[r²SCAN] CaY2Au6 (P6/mmm): electrons per atom (filled shells, Y 4d) = 2.1, band centre from the Fermi level (filled shells, Y 4d) = -2.79 eV, electrons per atom (filled shells, Au 5d) = 9.7, band centre from the Fermi level (filled shells, Au 5d) = -4.65 eV
[r2SCAN shifted to the HSE06 gap] ZnCoON (P4/nmm): refractive index at 589 nm (across c) = 3.00, refractive index at 589 nm (along c) = 3.25